With HSE06 on r2SCAN+rVV10 geometries, we obtain for HfO2 (polar orthorhombic Pca2₁) doped with Sc on 12.5% of the cation sublattice and charge-balanced by vacancies on 3.12% of O sites (ε = +2% (biaxial), (111) film, Hf28Sc4O62 SQS supercell, uniform P reversal along the tetragonal-mediated path) (remark: the tetragonal structure is distorted) a calculated energy gap (at the transition state) of 5.71 eV.
With HSE06 on r2SCAN+rVV10 geometries, we obtain for Mg-Si co-doped wurtzite Al0.67Sc0.33N with 8.33% Mg and 8.33% Si on the cation sites (fully relaxed, single Al24Sc16Si4Mg4N48 SQS) (remark: this method missed its lab check) a calculated energy gap (counting any defect levels) of 3.86 eV.
Calculations on P21/c Hf0.25Zr0.75O2 with 6.25% of the cations replaced by Si (fully relaxed, single Zr23Hf7Si2O64 SQS) with HSE06 hybrid DFT (remark: not checked against measurements) yield a calculated energy gap (counting any defect levels) of 5.50 eV.
With r2SCAN+rVV10, we obtain for a 5-layer MoSe2 film with layer sequence AbA CaC AbA BcB CaC (sites labeled bottom to top, uppercase for anions and lowercase for cations) (remark: not checked against measurements) a calculated energy gap of 1.07 eV.
Calculations on polar Pca2₁ orthorhombic Hf0.5Zr0.5O2 (ε = +3% (biaxial), (011) film, Hf16Zr16O64 SQS supercell, uniform P reversal along the tetragonal-mediated path) with HSE06 on r2SCAN+rVV10 geometries (remark: the tetragonal structure is distorted) yield a calculated energy gap (at the transition state) of 6.06 eV.
With HSE06 on r2SCAN+rVV10 geometries, we obtain for wurtzite ZnO with Ca on 25% of the cation sites ((0001) film at -3% biaxial strain, one quasi-random Zn36Ca12O48 cell) (remark: this method missed its lab check) a calculated energy gap (counting any defect levels) of 3.16 eV.
With DFT-LDA, we obtain for zinc blende ZnS with Ca on 4.17% of the cation sites (stress-free, one quasi-random Zn46Ca2S48 cell) (remark: the same calculation in HSE06 missed its lab check) a calculated energy gap (counting any defect levels) of 2.13 eV.
With HSE06 on r2SCAN+rVV10 geometries, we obtain for polar orthorhombic (Pca21) Hf0.5Zr0.5O2 with Sc on 3.12% of the cation sites and P on 3.12% of the cation sites (stress-free, one quasi-random Hf15Zr15ScPO64 cell, uniform polarization reversal through the tetragonal structure) (remark: the tetragonal structure is distorted) a calculated energy gap (at the transition state) of 5.40 eV.
Calculations on layered hexagonal (held flat) Zn0.67Mg0.33O with Se on 8.33% of the anion sites (stress-free, one quasi-random Zn32Mg16O44Se4 cell) with r2SCAN+rVV10 (remark: the same calculation in HSE06 missed its lab check) yield a calculated energy gap (counting any defect levels) of 1.71 eV.
Calculations on polar orthorhombic Hf0.5Zr0.5O2 with Ce substituting for 12.5% of the cations (on a (001) polar-phase template at +2% epitaxial strain, in its own energetically favored orientation, one Hf14Zr14Ce4O64 quasirandom configuration) with HSE06 on r2SCAN+rVV10 geometries (remark: not checked against measurements) yield a calculated energy gap (counting any defect levels) of 3.80 eV.
With DFT-LDA, we obtain for an anatase TiO2 supercell of 16 formula units with 1 Ti replaced by Zn and 2 H added interstitially (lowest-energy configuration found, zero stress, space group P1) (remark: not checked against measurements) a calculated energy gap of 2.09 eV.
Calculations on a Janus MoSSe homobilayer with atomic sequence Se-Mo-S-S-Mo-Se and stacking sequence AbA BcB from bottom to top (in-plane lattice strained +2% along both axes, site letters run upward, cations lowercase and anions uppercase) with DFT-LDA (remark: not checked against measurements) yield a calculated energy gap of 0.49 eV.
Calculations on tetragonal (P42/nmc) HfO2 with Y on 12.5% of the cation sites, Ge on 6.25% of the cation sites and compensating vacancies on 3.12% of the O sites (stress-free, one quasi-random Hf26Y4Ge2O62 cell) with HSE06 hybrid DFT (remark: not checked against measurements; the tetragonal cell is distorted, and is tetragonal only on average) yield a calculated energy gap (counting any defect levels) of 6.07 eV.
Calculations on TiO2 (anatase, 16 f.u.) with Ti partially replaced by 2 In and 1 Mo (lowest-energy configuration found, zero stress, space group C2) with HSE06 on r2SCAN+rVV10 geometries (remark: not checked against measurements) yield a calculated energy gap of 3.66 eV.
Calculations on layered hexagonal ZnO alloyed with Na and Ga (16.7% and 16.7% of the cation sublattice, respectively), flat layers imposed (fully relaxed, single Zn32Na8Ga8O48 SQS) with r2SCAN+rVV10 (remark: the same calculation in HSE06 missed its lab check) yield a calculated energy gap (counting any defect levels) of 1.04 eV.
Calculations on polar orthorhombic (Pca21) Hf0.25Zr0.75O2 with Mg on 6.25% of the cation sites and compensating vacancies on 3.12% of the O sites (stress-free, one quasi-random Zr23Hf7Mg2O62 cell, lowest unconstrained path found for polarization reversal in 32 formula units) with HSE06 on r2SCAN+rVV10 geometries yield a calculated energy gap (at the transition state) of 5.49 eV.
With HSE06 on r2SCAN+rVV10 geometries, we obtain for wurtzite-type CaO supercell (16 f.u.) with 4 Zn substituting for Ca (stress-free P1 structure, one SQS configuration) (remark: not checked against measurements; the wurtzite cell's phonons weren't tested) a calculated energy gap of 4.15 eV.
Calculations on ZrO2 (polar orthorhombic Pca2₁) doped with Mg on 6.25% of the cation sublattice and charge-balanced by vacancies on 3.12% of O sites (uniform cation-plane-crossing switching path through Pbcm (oxygen crosses), (111) film, ε_biax = 0%, one quasirandom Zr30Mg2O62 cell) with HSE06 on r2SCAN+rVV10 geometries yield a calculated energy gap (at the transition state) of 4.61 eV.
Calculations on Pca21-phase HfO2 with strontium on 3.12% of its cation sites, 1.56% of its O sites vacant to compensate and a further 3.12% vacant without compensation (fully relaxed, single Hf31SrO61 SQS) with HSE06 hybrid DFT (remark: not checked against measurements) yield a calculated energy gap (counting any defect levels) of 2.43 eV.
With HSE06 on r2SCAN+rVV10 geometries, we obtain for polar orthorhombic Hf0.5Zr0.5O2 with Ti substituting for 12.5% of the cations ((111)-oriented film at 0% epitaxial strain, biaxial, one Hf14Zr14Ti4O64 special quasirandom structure, uniform switching in which polar layers become spacers and vice versa) (remark: another path to the same state is lower) a calculated energy gap (at the transition state) of 4.97 eV.
Calculations on Zn-Hf co-doped wurtzite GaN with 8.33% Zn and 8.33% Hf on the cation sites (biaxially strained (0%) (0001) film, single Ga40Zn4Hf4N48 SQS, coherent polarization reversal through the layered hexagonal phase) with HSE06 on r2SCAN+rVV10 geometries yield a calculated energy gap (at the transition state) of 2.74 eV.
Calculations on tetragonal P42/nmc ZrO2 with Sc substituting 12.5% of the cation sites and charge-compensating vacancies on 3.12% of the O sites (on a (111) polar-phase template at 0% epitaxial strain, in its own energetically favored orientation, one Zr28Sc4O62 quasirandom configuration) with r2SCAN+rVV10 (remark: not checked against measurements) yield a calculated energy gap (counting any defect levels) of 4.49 eV.
With HSE06 hybrid DFT, we obtain for Pca21-phase ZrO2 with strontium on 3.12% of its cation sites, 1.56% of its O sites vacant to compensate and a further 1.56% vacant without compensation (fully relaxed, single Zr31SrO62 SQS) (remark: not checked against measurements) a calculated energy gap (counting any defect levels) of 2.35 eV.
With r2SCAN+rVV10, we obtain for (Sr, Ta)-codoped t-ZrO2 (P42/nmc) with dopants on 6.25% and 12.5% of cation sites, respectively (fully relaxed, single Zr26Ta4Sr2O64 SQS) (remark: not checked against measurements; the tetragonal cell is distorted, and is tetragonal only on average) a calculated energy gap (counting any defect levels) of 4.25 eV.
Calculations on an α-In2Se3-type single layer of GaInSeTe2 whose five atomic planes run Te, Ga, Se, In, Te from the bottom up (initialized polar with the tetrahedrally coordinated metal underneath the octahedrally coordinated one, then relaxed) with DFT-LDA (remark: not checked against measurements) yield a calculated energy gap of 0.37 eV.
Calculations on polar orthorhombic Hf0.5Zr0.5O2 (Pca2₁) with N on 3.12% of anion sites, charge-compensated by vacancies on 1.56% of O sites ((111) film, in-plane biaxial strain +2%, a single quasi-random Hf16Zr16O61N2 configuration, best (lowest) unconstrained path found for reversing P in 32 f.u.) with HSE06 on r2SCAN+rVV10 geometries yield a calculated energy gap (at the transition state) of 4.84 eV.
Calculations on Mg-Ge co-doped wurtzite GaN with 16.7% Mg and 16.7% Ge on the cation sites (zero stress, one Ga32Mg8Ge8N48 SQS supercell, best unconstrained minimum-energy path found for switching 48 f.u.) with HSE06 on r2SCAN+rVV10 geometries yield a calculated energy gap (at the transition state) of 2.52 eV.
With DFT-LDA, we obtain for Hf0.5Zr0.5O2 with the monoclinic P21/c structure and dual cation substitution by La (12.5%) and Mo (6.25%) (fully relaxed, single Hf13Zr13La4Mo2O64 SQS) (remark: not checked against measurements; the monoclinic phase is strongly distorted) a calculated energy gap (counting any defect levels) of 1.98 eV.
With r2SCAN+rVV10, we obtain for AbC BaC-stacked SnSSe on HfSe2, with SnSSe ordered S-Sn-Se from the bottom (stacking written from the bottom layer up, anion sites capitalized, lattice mismatch fully accommodated by strain) (remark: not checked against measurements) a calculated energy gap of 0.57 eV.
Calculations on HfSSe (S-Hf-Se from the top) on HfSe2 in the AbC BcA stacking (stacking written from the bottom layer up, anion sites capitalized, lattice mismatch fully accommodated by strain) with HSE06 on r2SCAN+rVV10 geometries (remark: not checked against measurements) yield a calculated energy gap of 1.09 eV.
Calculations on tetragonal (P42/nmc) Hf0.5Zr0.5O2 with Sc on 12.5% of the cation sites and W on 6.25% of the cation sites (stress-free, one quasi-random Hf13Zr13Sc4W2O64 cell) with HSE06 on r2SCAN+rVV10 geometries (remark: not checked against measurements; the tetragonal cell is distorted, and is tetragonal only on average) yield a calculated energy gap (counting any defect levels) of 4.56 eV.
With HSE06 on r2SCAN+rVV10 geometries, we obtain for an NbOI2-type monolayer of TiOBr2 (relaxed from a polar start) (remark: not checked against measurements) a calculated energy gap of 2.60 eV.